DFT results

DFT-PBE run on O4ScTa (Cmmm), -3.6% equibiaxial strain in (001) finished: min. optical phonon freq. at Γ (imag. as negative) = -85.49 cm^-1, one-third of the trace of the high-frequency dielectric tensor = 5.354
PET-OMat-S (machine-learned potential) run on wurtzite CuCl (P63mc) finished: min. optical phonon freq. at Γ (imag. as negative) = 33.83 cm^-1
PET-OMat-S (machine-learned potential) run on PbHgSeTe (Pmm2) finished: min. optical phonon freq. at Γ (imag. as negative) = 20.86 cm^-1
EAM (force field) run on FePd (R-3m) finished: min. optical phonon freq. at Γ (imag. as negative) = 106.4 cm^-1